First-principles data

monoclinic tungsten molybdenum silicide WMoSi4 (space group No. 3) by PET-OMat-S+D3(BJ) (machine-learned potential) → minimum optical phonon frequency ω_min at the Γ point (imaginary modes negative) 129.3 cm^-1
tetragonal strontium manganese iron oxide Sr2MnFeO6 (space group No. 123), +1.6% biaxial strain in the (100) plane by r2SCAN meta-GGA → calculated E_gap 0.00 eV
monoclinic gallium aluminum oxide Ga3AlO6 (space group No. 8), +4.5% shear strain between [100] and [010] by DFT (PBE) (remark: doubtful) → harmonic mean of the directional hole effective masses 3.422 m0
trigonal indium gallium antimonide InGaSb2 (space group No. 156) by DFT (PBEsol) → B0 46 GPa